crystal  functional  remark  valence offset (film less substrate) [eV]  conduction offset (film less substrate) [eV]
LaSeF(10$\bar{1}$2) [P6$_3$/mmc] covered by MgBr$_2$(0001) [P$\bar{3}$m1], lattice match 2  r2SCAN+rVV10 with HSE06 band edges  -  -2.89  0.123
KErS$_2$(10$\bar{1}$4) [R$\bar{3}$m] covered by BaZrO$_3$(110) [Pm$\bar{3}$m]  r2SCAN+rVV10 with HSE06 band edges  4f levels left out  -1.86  -0.384
Al$_2$O$_3$(0001) [R$\bar{3}$c] covered by RbO(011) [Immm]  r2SCAN+rVV10 with HSE06 band edges  -  2.39  -2.30
GeO$_2$(10$\bar{1}$0) [P3$_1$21] covered by MgF$_2$(110) [P4$_2$/mnm], lattice match 3  r2SCAN+rVV10 with HSE06 band edges  -  -1.28  2.92